[HSE06 ΔSCF on r2SCAN+rVV10 geometries] hydroxylated anatase TiO2(001), with 4.7 terminal OH per nm², surface O atom (bonded to Ti, and to Ti of the adsorbate; 0.4 Å above the adsorbate-free surface's top heavy atom) beside the adsorbed product of the step O-TiCl3* + H2O → O-TiCl2(OH)* + HCl (earlier: TiCl4 binds at O-H and loses Cl as HCl), coverage 0.78 per nm² (remark: its lab check passed, but had no case like this; the real surface's full reconstruction is left out; the product may have lower forms): BE(O 1s) relative to E_vac of the surface prior to adsorption (single-line experimental calibration) = 535.83 eV, ΔEB(O 1s) relative to the substrate line = 0.07 eV
[PBEsol (partly with r2SCAN force constants) + T-matrix and Boltzmann transport] magnesia, C_i defect, N_defect = 1e20 cm^-3, charge state +4, free-carrier scattering omitted (remark: the same calculation in r2SCAN missed its lab check on dopants that give free carriers; the defect's scattering is probably a little low): relative reduction in κph (300 K) = 41 %, increase in inverse thermal conductivity at 300 K = 13 m K/kW
[rev-vdW-DF2] H2O adsorbed on Ir(211) precovered with 9.1 O per nm², 1.09 nm² cell (remark: this method missed its lab check on clean surfaces; the layer has a lower arrangement that the search missed; the search may have missed a lower arrangement of the layer): Ead (negative = bound) = -1.00 eV, change in adsorption energy relative to the clean surface (positive = weaker binding) = -0.27 eV
[r2SCAN] hafnon (hafnium orthosilicate), (N_O–V_O) defect complex, ground-state structure at each charge state q (remark: not checked against measurements): minimum principal component of the elastic dipole tensor, charge state -1, Fermi level at the valence band maximum (positive for expansion) = -3.5 eV, median eigenvalue of Pij for q = -1 and EF = Ev (positive = lattice expansion) = 0.2 eV, highest elastic dipole principal value for the defect with charge -1, Fermi level at the top of the valence band (expansion positive) = 0.5 eV
[DD-PBE0 on HSE06 geometries] gallium(III) nitride, Au_Ga defect, charge 0, spin 1, about Cs symmetry, nucleus: Au with 4 N at 2.12 to 2.20 Å, part of the defect and with the most spin (remark: transition-metal guests' couplings missed their lab check; the ground state is unsure; the orbital term is left out, and may be large): isotropic hyperfine parameter a for ¹⁹⁷Au = -92.2 MHz, b(¹⁹⁷Au) (A∥ = A_iso + 2b) = -5.26 MHz
[PBEsol on HSE06 geometries] β-trisilicon tetranitride, Ag_Si defect, charge -2, spin 1/2, about Cs symmetry, nucleus: N with 2 Si at 1.66 to 1.67 Å and 1 Ag at 2.04 Å, 2.04 Å from the atom with the most spin: isotropic hyperfine parameter A_iso of ¹⁴N = 34.4 MHz, ¹⁴N anisotropic hyperfine constant b (A∥ = a + 2b) = 13.3 MHz, ¹⁴N nuclear quadrupole coupling constant = -2.75 MHz, spin density integrated over the atom's Voronoi cell = 0.269 electrons
[RPBE//r2SCAN+rVV10] bare Au(111) following fluorine adsorption, 3.4 × 10¹⁴ cm⁻² F added, 0.87 nm² surface cell (remark: r2SCAN+rVV10 missed its lab check on level shifts): electron work function = 5.90 eV, work function change relative to the unmodified surface = 0.90 eV
[RPBE ΔSCF on r2SCAN+rVV10 geometries] bare Ru(0001), N atom (bonded to C and Ta, and to Ru of the surface) of intact adsorbed Ta(NtBu)(NEt2)3, coverage 0.63 per nm² (remark: not checked against measurements): core-level N 1s binding-energy shift (relative to N bonded to C and Ta in gaseous Ta(NtBu)(NEt2)3, after adding the adsorbate-free surface's work function) = 0.17 eV
[rev-vdW-DF2 on r2SCAN+rVV10 geometries] Al3O3N (amorphous), one triplet O2 molecule (remark: not checked against measurements; a learned potential made the glass; the search can miss sites where the gas takes an electron or reacts; for the intact gas, which may also react with the glass; may be too low, as a cell with no path isn't counted; in some cells the gas reacts beyond the saddle, or the gas is partly an ion, which semilocal DFT favours, or some of the gas's spin passes to the glass, or the barrier is only a lower bound for its path, or a lower path may be missing): energy barrier for permeation from the gas phase to the highest saddle point on the most favourable path through the glass, median across 4 simulation cells = 4.41 eV
[ωB97M-V/C-PCM//B3LYP-D4] process SiF3(SiH3) + HOCl → HCl + SiF3(OSiH3) in the aqueous phase, undissociated species, c = 1 mol/L, pure H2O as implicit solvent only (remark: checked against only a few measurements): ΔG_rxn at 25 °C = -454.7 kJ mol⁻¹
[HSE06] orthorhombic antimony(III) selenide, Mg_i defect (remark: the guest may have taken a host atom's site): nearest-neighbour Mg–Se distance, charge state 0 = 2.49 Å
[HSE06 on r2SCAN geometries] amorphous phase of In-Ga-Zn-O with 3:2:1 cation stoichiometry, O atom (bonded to 1 In and 2 Ga; 2.64 Å from the defect) at an O vacancy holding one H (charge +1; as H on metal; the missing O was bonded to 1 In, 2 Ga and 1 Zn; nearest metals Ga at 1.8 Å, In at 2.0 Å, Ga at 2.6 Å, Zn at 3.1 Å and Ga at 3.2 Å) (remark: such values missed their lab check; a learned potential made the glass): nuclear quadrupole coupling constant C_Q of ¹⁷O = 4.00 MHz
[PBEsol on HSE06 geometries] wurtzite AlN in P63mc, Si on Al's site next to Y on Al's site, charge 0, spin 1/2, about C1 symmetry, nucleus: Al with 4 N at 1.88 to 1.90 Å, 5.28 Å from the atom with the most spin (remark: the isotropic part lacks core polarization): isotropic ²⁷Al HFCC = 33.6 MHz, ²⁷Al anisotropic hyperfine constant b (A∥ = a + 2b) = 0.81 MHz
[HSE06] monoclinic hafnium dioxide in P2_1/c, (In_Hf–La_Hf) defect complex, charge -1, spin 1/2, about C1 symmetry, nucleus: Hf with 7 O at 2.03 to 2.31 Å, 2.16 Å from the atom with the most spin (remark: this charge is never the stable one; the isotropic part lacks core polarization): principal component of A(¹⁷⁷Hf) with the smallest absolute value = 1.40 MHz, ¹⁷⁷Hf principal hyperfine coupling constant (middle by magnitude) = -3.93 MHz, hafnium-177 hyperfine interaction tensor eigenvalue farthest from zero = -4.24 MHz
[r2SCAN molecular dynamics] clean (100) surface of TiN, one impact of a neutral 35 eV Ar atom, incident along the normal, aimed at a point 0.1 Å from the highest Ti atom, on a line that passes 0.10 Å from Ti 0.2 Å below the top and 0.10 Å from N 2.2 Å below the top, slab at 0 K (remark: one trajectory, not a mean): maximum depth d_max of Ar below the topmost host atom (negative above it) = -1.02 Å, minimum projectile–N separation during the impact = 2.30 Å, minimum projectile–Ti separation during the impact = 1.43 Å, maximum Ti recoil energy in the slab = 20.93 eV, maximum N recoil energy in the slab = 5.76 eV
[PBEsol] amorphous SiO2 surface model (OH coverage = 4.1 nm⁻²), band of the bend of OH bonded to Hf and Si (one mode per cell) at the reacting site before the step O-H* + O-Hf(OH)3* → (O)2Hf(OH)2* + H2O (earlier: HfCl4 binds at O-H and loses Cl as HCl, then H2O replaces the grafted group's Cl with OH, releasing HCl (three times)), cell area 1.5 nm² (remark: not checked against measurements; one small patch, and a learned potential made the glass): absolute IR intensity A per cell (E-field perpendicular to the surface) = 62 km/mol